{"compound": "rock-salt NaF", "system": "Co dopant on a Na site, site fraction 1/16", "lab value": "undoped NaF (Fm-3m): band gap 11.5 eV", "method": "PBE", "theoretical maximum bandgap in the neighbourhood of the Fermi energy [eV]": 4.428, "theoretical energy gap between occupied and unoccupied states [eV]": 0.000}
{"compound": "V₂CaO₆", "space_group": "C2/m", "method": "HSE06", "theoretical maximum bandgap in the neighbourhood of the Fermi energy [eV]": 4.317, "theoretical energy gap between occupied and unoccupied states [eV]": 4.317}